Computed values

According to PET-MAD-S 1.6 (machine-learned potential), Sc4RhPd3 [No. 123] has a formation energy of -0.98 eV per atom.
According to r²SCAN, Ni2Al [No. 62] has a formation energy of -0.50 eV per atom.